First-principles data

Within GGA-PBEsol, monoclinic In2Ga2Al2SbAs5 [#5] is found to have an energy of mixing from InGaAlSb3 and InGaAlAs3 in the Imm2 structure of 14.08 meV/atom.